DFT results

| formula | space group | system | functional | result |
|---|---|---|---|---|
| Ca2PtAu3 | R-3m | - | PBEsol | lowest optical phonon at the zone centre (negative if imaginary) 54.13 cm⁻¹; resistivity from phonons at 300 K (in the basal plane) 16.69 μΩ cm; resistivity from phonons at 300 K (along c) 24.94 μΩ cm; electron-phonon coupling constant λ 0.301; electrons' mean free path at 300 K 9.688 nm |
| LuRu2RhB2 | Cmmm | - | r²SCAN | formation energy -0.62 eV/atom |
| NaZr2SbTe2 | R-3m | - | BEEF-vdW | density of states within about 0.2 eV of the Fermi level 0.395 states/eV per atom |
| B5N3PAs | Imm2 | at 8 GPa | r²SCAN | lowest optical phonon at the zone centre (negative if imaginary) 181.3 cm⁻¹ |